DFT results

formula	symmetry	case	measured	method	remark	result
1T-PtSe2	P-3m1	-	PtSe2 (1T, P-3m1): band gap = 0.62 eV (film, bilayer, scanning tunneling spectroscopy)	r2SCAN+rVV10	-	theoretical band gap 0.00 eV
Zr3N	P6_322	-	-	DFT (r2SCAN)	-	shear modulus 65.4 GPa; modulus of elasticity 170 GPa
NbAl3O6	P1	-	-	DFT (r2SCAN)	-	atomic volume 9.9 Å3/atom
Ir2RhCo	P4/mmm	-	-	DFT (r2SCAN)	-	atomic volume 13.3 Å3/atom
GeIrO3	Pm	-	-	DFT (r2SCAN)	-	magnetic moment 0.02 μ_B/atom
LiK2As3O9	Pn-3	-	-	DFT (r2SCAN)	-	formation enthalpy -1.58 eV per atom
Ru2TiCrBa3KO12	Cmme	-	-	DFT (r2SCAN)	the magnetic order is undecided	largest atom-resolved magnetic moment 2.15 μ_B; net magnetization 0.14 T; FM stabilisation energy against the most favourable competing order -243 meV per magnetic atom
VMg3O4	R-3m	-	-	r2SCAN+U	-	spin-spiral energy gain over the lowest collinear state 10.1 meV per magnetic atom; spin-spiral twist rate q 403 ° per nm; modulation period of the spiral spin structure 9 Å; angular deviation δθ from collinearity for the nearest twisted spin pair in the magnetic spiral 60 degrees
Be2OCN2	P-4m2	-	-	derived from r2SCAN and from AFQMC on cohesion (with the RPA's size correction)	-	cohesive energy density (CED) by auxiliary-field QMC 0.695 eV/Å³
FePbCs2I5F	Cm	-	-	r2SCAN+U	-	FM stabilisation energy against the most favourable competing order -4 meV per magnetic atom
Zn5FeScO8	R3m	-	-	r2SCAN+U	-	FM stabilisation energy against the most favourable competing order -235 meV per magnetic atom
RuSiO5	P2	-	-	r2SCAN+rVV10	-	formation enthalpy -1.79 eV per atom
InYN2	R-3m	-	-	r2SCAN+rVV10	-	atomic volume 13.5 Å3/atom
TcRu3	P-6m2	(0001) surface	-	DFT (r2SCAN)	-	surface formation energy 2.62 J m⁻²
CoNi2Ge2	C2/c	-	-	DFT (r2SCAN)	-	largest atom-resolved magnetic moment 0.97 μ_B; net magnetization 0.00 T; absolute spin polarisation at the Fermi level 0.00 %; FM stabilisation energy against the most favourable competing order -9 meV per magnetic atom
VRbP2O7	P2_1/c	-	-	r2SCAN+U	-	B_0 61 GPa
MoTiCrAuO6	P2_1/c	-	-	r2SCAN+U	-	largest atom-resolved magnetic moment 2.38 μ_B; net magnetization 0.00 T; absolute spin polarisation at the Fermi level 0.00 %; FM stabilisation energy against the most favourable competing order -48 meV per magnetic atom
CrMg5As4	R3m	-	-	r2SCAN+rVV10	-	D_calc 3.88 g/cm3; energy above the lowest-energy combination of other phases 61 meV atom⁻¹; cohesive energy E_c 3.15 eV per atom; N(E_F) 0.10 per eV per atom
Ge3Se4	P2_12_12_1	-	-	r2SCAN+rVV10	-	formation enthalpy -0.18 eV per atom
KCl4F5	I4/m	-	-	DFT (r2SCAN)	-	formation enthalpy -0.95 eV per atom
Cr3MgRb3CsCl12	R-3	-	-	r2SCAN+rVV10	-	D_calc 3.34 g/cm3; energy above the lowest-energy combination of other phases 13 meV atom⁻¹; cohesive energy E_c 3.57 eV per atom
Li5Co5Fe2Al2O14	P2/m	-	-	r2SCAN+U	-	formation enthalpy -2.00 eV per atom
BeMnCaP2	P-3m1	-	-	DFT (r2SCAN)	-	spin-spiral energy gain over the lowest collinear state 0.0 meV per magnetic atom; angular deviation δθ from collinearity for the nearest twisted spin pair in the magnetic spiral 0.00 degrees; spin-spiral twist rate q 0 ° per nm
Sn2MgBaSe6	P2_1/c	-	-	DFT (r2SCAN)	-	formation enthalpy -1.00 eV per atom
alpha-cristobalite SiO2	P41212	-	SiO2 (phase not stated): band gap = 9.0 eV (300 K)	hybrid DFT (HSE06)	-	theoretical band gap 7.52 eV
Ti2Te3	R-3c	-	-	r2SCAN+rVV10	-	D_calc 6.16 g/cm3; energy above the lowest-energy combination of other phases 32 meV atom⁻¹; cohesive energy E_c 4.31 eV per atom; N(E_F) 0.41 per eV per atom
Mn2CoBiO6	P2_1/m	-	-	r2SCAN+U+rVV10	-	magnetic moment 0.00 μ_B/atom
ZrAl2BaO6	Pbcn	-	-	DFT (r2SCAN)	-	D_calc 4.69 g/cm3; energy above the lowest-energy combination of other phases 96 meV atom⁻¹; cohesive energy E_c 6.56 eV per atom
ilmenite AgSbO3	R-3	-	-	DFT (r2SCAN)	-	D_calc 6.67 g/cm3; energy above the lowest-energy combination of other phases 19 meV atom⁻¹; cohesive energy E_c 3.92 eV per atom
Zr2CaCN2	P-3m1	-	-	DFT (r2SCAN)	-	atomic volume 13.2 Å3/atom
IrAlMgNaO6	R3	-	-	hybrid DFT (HSE06)	-	theoretical smallest valence-to-conduction band separation at the same k-point 1.46 eV
In2SiTe5	Cc	-	-	r2SCAN+rVV10	-	theoretical band gap 0.76 eV